Computed values

cubic Au1 Ga2 (Fm-3m, #225) by r²SCAN+D3 -> cell parameter a 6.064 Å; vs observed: a = 6.095 Å (cubic)